* In2O2ScSi in C2/c, at a pressure of 1 GPa: SOGGA11 volume 18.5 Å³ per atom
* Co2IrAl4 intermetallic in R-3m: MACE-MPA-0 (machine-learned potential) volume 13.5 Å³ per atom